First-principles data

r²SCAN + spin-orbit coupling gives Cs$_2$OsO$_5$ (space group Fmm2) a band gap E$_g$ including spin-orbit coupling (r2SCAN) of 2.02 eV.
r2SCAN predicts that Ti$_5$Au$_2$C$_3$ (space group R-3m) has an unscreened plasma frequency of 3.05 eV, an rms electron group velocity at E$_F$ of 2.54 ×10⁵ m/s, a ρ$_{0λ}$ product of 15.6 ×10⁻¹⁶ Ω m², an ω$_p$,min of 2.67 eV, a ħω_p (max) of 3.23 eV and a resistivity × MFP along the best axis of 14.0 ×10⁻¹⁶ Ω m².